First-principles data

Within PBE, rhombohedral Ti4CrC5 (space group No. 166) (-1.5% biaxial strain in the (0001) plane) (remark: doubtful) is found to have a magnetization M of 0.0 μB/atom. Within GW (G₀W₀@PBE), AlN (space group F-43m) (+1.6% biaxial strain in the (110) plane) is found to have a calculated energy band gap of 4.5 eV. Experiment gives unstrained AlN (zinc blende, F-43m) a band gap of 5.34 eV (indirect).